Calculated properties

With r²SCAN+rVV10, we obtain for an antiparallel bilayer of GaSe-type AlSe sliding from AbbA BaaB to AbbA CbbC stacking (registry given bottom first, anions in caps) a lattice constant (fixed at the monolayer value) of 3.741 Å.